First-principles data

In2GaP3 (space group Cm), Cm order by LDA → hole eff. mass (directional harmonic avg.) 0.151 m0, ΔE vs. Imm2 order 8.165 meV/atom
rhombohedral Na5Cl4Br (space group R-3m, no. 166), (0001) in-plane biaxial strain of +1.2% by GGA-PBEsol → hole eff. mass (directional harmonic avg.) 1.237 m0, strain energy per atom 0.499 meV/atom, direction-averaged in-plane stress σ_ip (positive for tension) 0.491 GPa
WMoS2Se2 (space group Pm), -4.5% biaxial strain in the (001) plane, other dimensions held by GLLB-SC → hole eff. mass (directional harmonic avg.) 0.980 m0
trigonal Ga3Al5As8 (space group P3m1, no. 156), (11-20) in-plane biaxial strain of +2.4%, no out-of-plane cell relaxation by r²SCAN → hole eff. mass (directional harmonic avg.) 0.210 m0, strain energy per atom 14.22 meV/atom, direction-averaged in-plane stress σ_ip (positive for tension) 4.007 GPa